We ran HSE06 on r²SCAN geometries on an In atom (neighbours O at 2.07, 2.09, 2.13, 2.14 and 2.24 Å; nearest metal In at 3.01 Å; 5.65 Å from the defect) at an O vacancy (charge +1; the missing O was bonded to 3 In; nearest metals In at 1.9 Å, In at 2.0 Å, In at 2.6 Å, Ga at 2.9 Å and In at 3.1 Å) in low-density amorphous structure of InGaZnO<sub>4</sub> at 5.53 grams per cubic centimetre (remark: not checked against measurements; a learned potential made the glass; this method's Ga and In couplings were 30 to 70% too small in two measured radicals; the isotropic part lacks core polarization; this form is never the stable one in HSE06) and found that its A<sub>iso</sub>(¹¹⁵In) is 20.5 MHz, its principal ¹¹⁵In hyperfine coupling constant of least magnitude is 19.3 MHz, its principal ¹¹⁵In hyperfine coupling constant of intermediate magnitude is 19.6 MHz and its strongest principal hyperfine coupling to the indium-115 nucleus is 22.6 MHz.